r2SCAN meta-GGA gives MgRh2Ir (Cmmm) a resistivity times mean free path along worst axis of 8.35 ×10⁻¹⁶ Ω m².